[transition-state theory on r2SCAN+rVV10] a-Al2O3 slab with 7.2 surface OH per nm², reaction O-H* + MoCl5 → O-MoCl4* + HCl at a full inhibitor layer of benzenethiol (bound by PhSH + OH* → C6H5S* + H2O; 2.7 per nm²), less one molecule per cell,, 1.11 nm² surface unit cell, gas-phase pressure of 10 Pa (remark: not checked against measurements; one patch of a glass that a learned potential made; the slab has a lower form; with estimated vibrations): common logarithm of the net per-site reaction rate in s⁻¹ at 250 °C, competition from other reactions ignored = -0.5, common logarithm of the net per-site reaction rate in s⁻¹ at 400 °C, competition from other reactions ignored = -0.6, common logarithm of the net per-site reaction rate in s⁻¹ at 550 °C, competition from other reactions ignored = -0.9
[r2SCAN ΔSCF on r2SCAN+rVV10 geometries] pristine Cu(111), Cl atom (in Al2Cl5; bonded to 2 Al) of reacted Al2Cl6 (split into Al2Cl5 (on Cu) and Cl (on Cu)), at a coverage of 1.14/nm² (remark: not checked against measurements; other products may be lower): XPS chemical shift of Cl 2p3/2 vs. Cl bonded to 2 Al in Al2Cl6(g) (adsorbate-free surface work function added) = -2.89 eV, initial-state Cl 2p3/2 CLS vs Cl bonded to 2 Al in Al2Cl6(g), after adding Φ of the adsorbate-free surface = -0.79 eV, core-hole screening part of ΔEB(Cl 2p3/2) relative to Cl coordinated by 2 Al in Al2Cl6(g), with the adsorbate-free work function Φ added = -2.10 eV
[RPBE//rev-vdW-DF2] reaction Ru(CH3NC(CH3)NCH2)(Me-amd)* → Ru(Me-amd)* + CH3NC(CH3)NCH2* on Al-terminated RuAl(100), Me-amd: N,N'-dimethylacetamidinate (remark: the barrier may be far too high, as the path may not begin at the reactant's lowest pose): barrier height from the adsorbed reactant to the transition state = 0.92 eV
[LDA] polar Pca2₁ phase of Hf0.5Zr0.5O2 with 12.5 cat.% Ce, (111) film, -2% epitaxial strain, one Hf14Zr14Ce4O64 SQS supercell (remark: not checked against measurements): mean static relative permittivity at constant strain = 25.4, κ along the surface normal of the film (static, fixed strain) = 26.1, average high-frequency dielectric constant ε∞ = 5.67, static dielectric constant along the long a axis at fixed strain = 21.4, ε22(0), electronic plus ionic, at fixed strain = 26.2, ε33^S (static, polar axis c) = 28.6
[r2SCAN ΔSCF on r2SCAN+rVV10 geometries] pristine Co(0001), C atom (bonded to O and Mo; one of 3 alike) of intact adsorbed Mo(CO)6, at a coverage of 1.19/nm² (remark: not checked against measurements; at best metastable, as a reacted form is lower): chemical shift ΔEb of the C 1s photoelectron line after adding the work function of the surface without adsorbates, taking C attached to O and Mo in gas-phase Mo hexacarbonyl as zero = -2.54 eV, initial-state part of the C 1s shift (relative to C bonded to O and Mo in gaseous hexacarbonylmolybdenum, after adding the adsorbate-free surface's work function) = 0.04 eV, final-state (screening) part of the C 1s shift (relative to C bonded to O and Mo in gaseous hexacarbonylmolybdenum, after adding the adsorbate-free surface's work function) = -2.58 eV
[r2SCAN+rVV10] low-cristobalite SiO2(101) (single-silanol coverage: 4.9 nm⁻²), gain peak (mostly the symmetric C-H stretch of CH3 bonded to C) in the infrared difference spectrum (after less before, reacting groups only, field normal to the surface, 20 cm-1 line width) of the step O-H* + Ru(EtCp)(dmpd) → O-Ru(EtCp)* + Hdmpd (dmpd = 2,4-dimethylpentadienyl), 1.6 nm² per periodic cell (remark: such values missed their lab check in r2SCAN+rVV10; the product may have lower forms): wave number (harmonic) = 3021 cm^-1
[r2SCAN+rVV10] clean (001) surface of GaAs in the β2(2×4) structure, reaction PH3(g) → PH2* + H* (dissociative adsorption; PH2 goes to the Ga atom and H to the As atom) at a threefold atom at the trench's edge and the dimer atom that it bears (bare Ga and bare As), in-plane supercell area 2.55 nm²: d(P–Ga) at the TS (bond formed) = 2.37 Å, d(H–As) at the TS (bond formed) = 1.82 Å, transition-state interatomic distance of the P–H bond broken in the reaction = 1.73 Å, lower bound on the magnitude of the imaginary frequency at the transition state = 881 cm^-1
[r2SCAN+rVV10] wurtzite AlN(0001) thin film sandwiched between MoSi2(110) electrodes under short-circuit conditions, 8 cation planes thick, tetragonal MoSi2 strained to fit the film, abrupt single-domain model, planes counted from the interface that the polarization points away from (remark: not checked against measurements; an electrode reconstructed): layer-averaged cation Bader charge (cation layer 1) = 2.39 e, layer-averaged cation Bader charge (cation layer 2) = 2.40 e, layer-averaged cation Bader charge (cation layer 3) = 2.40 e, layer-averaged cation Bader charge (cation layer 4) = 2.40 e, layer-averaged cation Bader charge (cation layer 5) = 2.40 e, layer-averaged cation Bader charge (cation layer 6) = 2.40 e
[ωB97M-V//PBE0-D3(BJ)] gaseous Cr(iPr-fmd)3, iPr-fmd: N,N'-diisopropylformamidinato: ground-state spin multiplicity = 4
[PBEsol on rescaled r2SCAN geometries] Zr (space group P63/mmc), N trapped at a vacancy, vacancies in equilibrium, under 1 bar of N2, if no compound forms (remark: not checked against measurements; a site further from the vacancy may bind it more; beyond the dilute limit, so only a formal value): log10 of the nitrogen solubility (atoms per host atom) at 100 °C = 14.3, log10 of the nitrogen solubility (atoms per host atom) at 400 °C = 6.4, log10 of the nitrogen solubility (atoms per host atom) at 800 °C = 2.8
[optB88-vdW//rev-vdW-DF2] the reaction Mo(CH2CHCH2)4(g) + 2 CH3OH(g) → Mo(s) + 4 CH3CHCH2(g) + 2 HCHO(g) (remark: this method missed its lab check, putting depositions too far uphill): electronic contribution to the reaction energy = 0.19 eV, Gibbs reaction energy at 200 °C, all gases at 1 bar each = -2.98 eV, Gibbs reaction energy at 300 °C, all gases at 1 bar each = -3.58 eV, Gibbs reaction energy at 400 °C, all gases at 1 bar each = -4.16 eV
[ωB97M-V//ωB97X-D3(BJ)] the gas-phase dissociation RhOBr → RhBr + O (remark: not checked against measurements; unsure, as CCSD(T) disagrees): dissociation energy at 0 K = 3.49 eV
[B2GP-PLYP-D3(BJ)//ωB97X-D3(BJ)] gas-phase dissociative attachment (e + SbH2(SH) → SH + SbH2⁻) (remark: not checked against measurements): 0 K thermochemical threshold energy = 1.23 eV
[rev-vdW-DF2//r2SCAN+rVV10] fluorinated monoclinic ZrO2(001) carrying 7.5 μ-F per nm², after 5.6 HF per nm² have adsorbed, reaction HF(g) → HF(surface, split or whole), 1.07 nm² slab cell (remark: not checked against measurements; a rebuilt layer, which a real surface needn't reach): coverage-averaged reaction energy, 0 → this coverage = -1.29 eV, mean differential reaction energy over the coverage step from 3.7 per nm² to this coverage = -1.13 eV
[ωB97M-V//r2SCAN+rVV10] AlMeCl2 adsorbed on Si(100)-(2×1), with one Cl on each dimer atom, coverage 0.85 per nm², reacted: split into AlCl3 (with Cl from the surface, unbound) and CH3 (on Si), 1 Al-C bond opened (remark: not checked against measurements; counts from the monomer, though the vapour can be largely dimers; other products may be lower): energy of reactive adsorption from the gas phase, negative for exothermic adsorption = -1.09 eV
[ωB97M-V//PBE0-D3(BJ)] gas-phase reaction GaEt3 → GaEt2 + Et (remark: not checked against measurements): bond dissociation energy at 298 K (as an enthalpy) = 293.1 kJ/mol, ΔG (298 K, 1 bar) = 236 kJ/mol, ΔG (500 K, 1 bar) = 196 kJ/mol, ΔG (700 K, 1 bar) = 157 kJ/mol
[r2SCAN+rVV10] hydroxylated rutile SnO2(110), with 4.7 terminal OH and 4.7 bridging OH per nm², band of the O-H stretch of weakly hydrogen-bonded OH bonded to Sn (6 modes per cell), 1.3 nm² per periodic cell (remark: such values missed their lab check in r2SCAN+rVV10): lowest harmonic frequency in the band = 3699 cm^-1, harmonic wavenumber of the highest mode in the band = 3708 cm^-1
[LDA] orthorhombic Pca2₁ HfO2, film orientation (111), biaxial strain +1%, domain state: single, tensor axes: 1 = long axis, 3 = P direction from the fluorite reference (remark: not checked against measurements): d33,f (clamped film, out-of-plane) = -1.07 pm/V
[LDA on r2SCAN+rVV10 geometries] shorted FeCAP made of (001)-oriented Pca21 Hf0.5Zr0.5O2 and (111)-oriented, titanium-terminated TiN electrodes, d = 8 cation planes, ordered cation sublattice, B1-phase TiN strained to be commensurate with the film, one domain, abrupt junctions, P referred to the cubic fluorite parent phase (remark: the same calculation in HSE06 missed its lab check; the film became distorted at an interface): EC − EF at the interface that the polarisation points away from = 0.68 eV, electron Schottky barrier height with polarization pointing toward the interface = 0.42 eV, hole SBH at the interface on the tail side of the polarization vector = 3.28 eV, hole injection barrier at the electrode to which the polarization points = 3.54 eV
[r2SCAN-D4//ωB97X-D3(BJ)] the gas-phase dissociation Zr(CH2tBu)Cl3 → ZrCl3 + CH2tBu (remark: not checked against measurements): dissociation energy at 0 K = 2.72 eV
[r2SCAN ΔSCF on r2SCAN+rVV10 geometries] Si0.5Ge0.5(100)-(2×1) with the dangling bond of every dimer atom saturated by one H, surface Si atom (bonded to Si and 2 Ge, and to Hf of the adsorbate; 0.1 Å above the adsorbate-free surface's top heavy atom) beside the adsorbed product of the step Si-H* + Hf(NMe2)4 → Si-Hf(NMe2)3* + HNMe2, at a coverage of 0.82/nm² (remark: its lab check passed, but had no case like this; one random arrangement of the alloy; the product may have lower forms): Si 2p3/2 core-level binding energy (CLBE, from the surface's pre-adsorption vacuum level, aligned to one measured peak) = 103.53 eV, EB(Si 2p3/2) − EB(substrate Si 2p3/2) = -0.43 eV, ΔBE_initial(Si 2p3/2) vs. substrate peak = -0.46 eV, Si 2p3/2 XPS shift due to final-state effects, measured from the substrate's own peak = 0.03 eV
[r2SCAN+rVV10] Al0.67Sc0.33N:Gd (4.17 cat%), layered hexagonal structure with the layers fixed flat, relaxed lattice parameters and positions (zero stress), one Al30Sc16Gd2N48 SQS, no configurational averaging: CN_eff(Al) = 4.4, mean bond length at Al sites = 1.979 Å, CN_eff(Sc) = 4.8, mean bond length at Sc sites = 2.118 Å, CN_eff(Gd) = 4.9, mean bond length at Gd sites = 2.244 Å
[r2SCAN + Boltzmann transport with a constant relaxation time] LuPtSn (space group P-62m), r2SCAN structure (remark: this method missed its lab check on Hall coefficients for a constant mean free path; so anisotropic that a polycrystal's value can lie far from the mean): ordinary low-field Hall coefficient RH for B ∥ a at 295 K (negative for electrons) = 4.14 ×10⁻¹⁰ m³/C, normal Hall coefficient at 295 K in a weak magnetic field parallel to c (negative for n-type conduction) = 36.8 ×10⁻¹⁰ m³/C, ordinary Hall coefficient R0 in the weak-field limit at 295 K, averaged over directions (negative for electron-like carriers) = 15.0 ×10⁻¹⁰ m³/C
[RPBE-D3(0) on r2SCAN+rVV10 geometries] one H2O molecule on free-standing monolayer h-BN with a ten-atom hole (two fused rings) whose 8 rim atoms each carry one H, the relaxed defect's two sides differ, and one is called the upper (remark: r2SCAN+rVV10 missed its lab check on the few such cases measured; the molecule can also react with the sheet; partly strain, at r2SCAN+rVV10's lattice constant; only a gas that has settled in a well meets a barrier): potential energy at the permeation saddle point relative to infinite gas–sheet separation = -0.306 eV